{"compound": "CsKH2I4", "space_group": "#97", "method": "PBEsol", "Debye temperature ΘD from the average sound velocity [K]": 98.17}
{"compound": "Ti4NO", "space_group": "P2/m", "method": "PBEsol", "Debye temperature ΘD from the average sound velocity [K]": 631.6}
{"compound": "CsRbK2ZnSb2", "space_group": "R3m", "method": "PBEsol", "Debye temperature ΘD from the average sound velocity [K]": 105.4}
{"compound": "ScNi4Pb", "space_group": "Cmmm", "method": "HSE06", "Debye temperature ΘD from the average sound velocity [K]": 322.7}